{"formula": "Pd3Ni5", "sg": "Pm, #6", "case": "biaxially strained by +2.4% in the (001) plane, cell otherwise fixed", "xc": "DFT (PBEsol)", "net magnetic moment [μB/atom]": 0.56}